Computed values

Within PBE, monoclinic Al₃As₂PO₁₂ (C2, no. 5) (+1.6% [001] uniaxial strain) is found to have a d_max from O to its first coordination shell of 1.771 angstrom and a mean strain normal to the load axis of -0.348 %.